monoclinic Mg2Cd3ZnSe6 (space group Cm), neutral Mg vacancy (site 2 of 2), calculated in a cell of 36 atoms / DFT (r2SCAN) (remark: doubtful: the moment doesn't fit the electron count, so bands are partly filled on this k-mesh) / total spin moment ms of the cell 1.496 Bohr magnetons / largest on-site spin moment 0.207 Bohr magnetons
Sr3Sn2O7 (space group Cmcm), P substituting for O (site 2 of 4), 1 in 14 / DFT (r2SCAN) / total spin moment ms of the cell 1 Bohr magnetons / largest on-site spin moment 0.346 Bohr magnetons
tetragonal SrCaTi2N4 (space group P4mm), neutral Ti vacancy (site 1 of 2), calculated in a cell of 32 atoms / DFT (PBEsol) (remark: doubtful: the moment doesn't fit the electron count, so bands are partly filled on this k-mesh) / total spin moment ms of the cell 3.111 Bohr magnetons / largest on-site spin moment 0.686 Bohr magnetons
baddeleyite-type titanium dioxide, Lu dopant on a Ti site, 1/8 substitution / DFT (PBEsol) (remark: doubtful) / total spin moment ms of the cell 0.095 Bohr magnetons / largest on-site spin moment 0.014 Bohr magnetons